Calculated properties

Formula & Space group & Theory & Magnetic moment [μ_B/atom] \\
\hline
ReOs$_{3}$B & P$\bar{3}$m1 & r2SCAN & 0.00 \\
SrCaFe2O4 & P4/mmm & r2SCAN+U+rVV10 & 0.00 \\
Ag$_{2}$PtBr$_{4}$ & Cmce & r2SCAN+rVV10 & 0.00 \\
Cu2 S4 Ti1 Zn1 & P$\bar{4}$2m & HSE06 & 0.00 \\